HSE06 predicts that O substituting for P adjacent to interstitial H (O_{P}–H_{i}) in zinc-blende InP (charge +1, spin 1/2, about C3v symmetry, nucleus: O with 1 H at 0.99 Å and 3 In at 2.39 to 2.41 Å, part of the defect, 0.99 Å from the atom with the most spin) (remark: this charge is never the stable one) has a ¹⁷O isotropic hyperfine coupling constant of -124 MHz, an axial component of the ¹⁷O hyperfine tensor, (A∥ − A_iso)/2 of -9.32 MHz, a nuclear quadrupole coupling constant of ¹⁷O of -4.03 MHz, a ηQ of 0.00, an integrated spin magnetization in the atom's Voronoi volume of 0.063 electrons and a local s-channel spin population (PAW-sphere projection) of 0.013 electrons.

PBEsol on HSE06 geometries gives Si on As's site next to Zn on Ga's site in zinc-blende GaAs (space group F-43m) (charge -1, spin 1/2, about C3v symmetry, nucleus: Ga with 4 As at 2.45 to 2.46 Å, 6.18 Å from the atom with the most spin, mean of 3 alike) an integrated spin magnetization in the atom's Voronoi volume of 0.015 electrons.

binary-encounter-Bethe (BEB) theory on G0W0 levels//ωB97X-D3(BJ) gives gaseous Pd(O2CH)2 (name: bis(formato)palladium) (remark: not checked against measurements) a peak total electron-impact ionisation cross-section of 15.8 Å² and an energy of the electron-impact ionisation cross-section maximum of 92 eV.

r2SCAN ΔSCF gives In substituting for Hf adjacent to Sn substituting for Hf (In_{Hf}–Sn_{Hf}) in monoclinic HfO2 (space group #14) (charge -1, atom: In with 7 O at 2.10 to 2.39 Å, part of the defect) (remark: such values missed their lab check, which had only other elements) an In 3d core-level binding energy shift relative to substitutional In on the Hf site in charge state -1 of 0.02 eV, an initial-state component of the In 3d XPS chemical shift, referenced to indium substituting for hafnium in the -1 charge state of 0.02 eV and a core-hole screening contribution to the In 3d binding-energy shift with respect to substitutional In_Hf with charge -1 of 0.00 eV.

r2SCAN + transition-state theory with a kT/h prefactor gives a Ga dangling bond (backed by two As and one O) near the interface of Al2O3 on cation-terminated In0.5Ga0.5As(001) (0.5 Å into the In0.5Ga0.5As from interface 1, the upper cation-terminated (001) face of In0.5Ga0.5As against Al2O3, total charge 0, reaction: Ga-H → bare Ga + H on a nearby anion) (remark: one path at one site in one model; not checked against measurements) an order of magnitude, log10(k/s⁻¹), of the forward rate with zero-point vibrational energy correction at 125 °C of -1.8 and an order of magnitude, log10(k/s⁻¹), of the forward rate with zero-point vibrational energy correction at 400 °C of 4.5.

harmonic transition-state theory on r2SCAN+rVV10//rev-vdW-DF2 gives the reaction AlH(EtCp)* → Al(EtCp)* + H* on Al/Ru-terminated RuAl(110) (remark: the same calculation in rev-vdW-DF2 missed its lab check on barriers; no saddle, as the path falls straight to the products; the slab's lower magnetic state isn't used) a common logarithm of the rate constant of the back reaction in s⁻¹ per site, at 300 °C and unit coverages of 11.0.

r2SCAN+rVV10//rev-vdW-DF2 predicts that HCOOH* decomposition to CHOH* and O* on the (111) face of rhodium carrying 1.9 acetylacetonate groups per square nanometer (1.57 nm² cell, acac: acetylacetonate) (remark: the same calculation in rev-vdW-DF2 missed its lab check on clean surfaces' barriers; the barrier may be too high, as the path starts above the reactants' lowest state; the slab's lower magnetic state isn't used; the clean surface's value is doubtful; the clean surface's cell may differ in width) has a ΔETS relative to the clean surface (gas-phase reference for both) of 0.01 eV.

r2SCAN+rVV10//rev-vdW-DF2 predicts that the reaction 2 MoOCl4(g) + 9/4 (CH3)3CNH2(g) → Mo2N(s) + CH3C(CH2)CH3(g) + 5/4 CH3C(CH2)NH2(g) + 3/4 CO2(g) + 1/2 CO(g) + 8 HCl(g) (remark: this method missed its lab check, putting depositions too far uphill) has an electronic energy change of the reaction, ΔE of 6.20 eV, a Gibbs free energy of reaction at 200 °C and 1 bar partial pressure of each gas of 0.36 eV, a Gibbs free energy of reaction at 300 °C and 1 bar partial pressure of each gas of -0.66 eV and a Gibbs free energy of reaction at 400 °C and 1 bar partial pressure of each gas of -1.68 eV.